DFT results

Crystal  Symmetry  Theory  Result
Heusler Cu<sub>2</sub>ZnAl  -  r²SCAN  per-atom electron population of the occupied Cu(3d) states 9.8; band center ε_3d − E<sub>F</sub> of occupied Cu states -4.03 eV; per-atom electron population of the occupied Zn(3d) states 10; band center ε_3d − E<sub>F</sub> of occupied Zn states -8.10 eV; per-atom electron population of the occupied Al(3p) states 3.2; band center ε_3p − E<sub>F</sub> of occupied Al states -4.22 eV
tetragonal Fr<sub>3</sub>PaSe<sub>8</sub>  I-42m  r²SCAN+rVV10  energy above the ground-state hull 0.0 meV per atom; mass per unit volume 5.76 g/cm³; SOC-corrected formation energy -1.116 eV atom⁻¹